DFT results

underdense amorphous InGaZnO₄ of density 4.75 g/cm³, O atom (bonded to 1 Ga and 2 Zn; 3.64 Å from the defect) at interstitial H (charge +1; as a hydroxyl; nearest metals Ga at 2.4 Å, In at 2.7 Å, Ga at 3.3 Å, Zn at 3.5 Å and Ga at 3.7 Å)
functional: LAK on r2SCAN geometries
remark: such values missed their lab check; a learned potential made the glass
¹⁷O quadrupole coupling C_Q (eQV_zz/h): 4.36 MHz